We ran LDA on Sc2Zn2InGaO8 in Cm (remark: doubtful: it includes the strain energy of another functional's geometry) and found that its energy of mixing from ScZnInO4 and ScZnGaO4 in the R3m structure is -4.720 meV/atom.